Calculated properties

Calculations on wurtzite BeO (P6$_3$mc) (uniaxially strained by +1.5% along [0001]) with Tersoff (force field) yield an energy relative to the unstrained cell of 2.488 meV/atom and a uniaxial stress, positive in tension of 7.125 GPa.
With PBEsol, we obtain for Sr$_2$ScNbO$_6$ (Amm2) (ε$_{biax}$ = -1.5% in the (010) plane) an energy relative to the unstrained cell of 5.719 meV/atom and a mean in-plane stress, positive in tension of -4.451 GPa.
With r2SCAN+D3(BJ), we obtain for SnBr$_4$ (P2$_1$/c) (+2.25% shear, axes [010] and [001]) an energy relative to the unstrained cell of 0.273 meV/atom and a shear stress of 0.107 GPa.
With PET-OMat-S (machine-learned potential), we obtain for Si2GeSn (P-4m2) (-2.4% biaxial strain in the (001) plane) an energy relative to the unstrained cell of 9.861 meV/atom and a mean in-plane stress, positive in tension of -2.740 GPa.